When a Bi-on-N antisite defect (Bi_N) in SrCa₂BiN in P4/mmm, tetragonal is calculated with r2SCAN+rVV10 with HSE06 band edges, the donor level (0/+1) above E_v is 0.17 eV and the donor level (0/+1) below E_c is 0.66 eV.

We ran r2SCAN+rVV10 with HSE06 band edges on substitutional Br on the Te site (Br_Te) in ScSiTe₃ in P-31m, trigonal (in the growth that favours it most) and found that its ΔH_f (E_F = E_VBM + E_g/2) is 0.90 eV.

We ran r2SCAN with HSE06 band edges on substitutional N on the S site (N_S) in Cu₂ZnSnSe₃S in P1, triclinic (in the growth that favours it most) and found that its E_form at the VBM (q = 0) is 2.98 eV and its E_form at the VBM (q = -1) is 3.02 eV.

When an As-on-Ga antisite defect (As_Ga) in CuPt-ordered GaAs₀.₅P₀.₅ in R3m, rhombohedral (site 3a at 0 0 0, in the growth that favours it most) is calculated with r2SCAN with HSE06 band edges, the ΔH_f (E_F = E_VBM + E_g/2) is 1.86 eV.